First-principles data

crystal  space group  case  method  remark  Eb (positive if bound) [eV]
cubic copper  Fm-3m  interstitial B paired with Si substituting for Cu, 108-site supercell, pair separation 4.05 Å, 1 common host neighbor, B coordinated by 6 Cu  RPBE on rescaled r²SCAN geometries  not checked against measurements; the lone B has another site of nearly the same energy; may not be converged with the k-mesh  0.035